DFT results

r2SCAN run on InAgCaF6 in P4_2nm finished: average volume per atom = 15.8 Å³ per atom